Simulation summary

Compound	Symmetry	Method	Formation enthalpy [eV atom⁻¹]
As₃GaN₄	P3m1	RPA@r2SCAN	0.78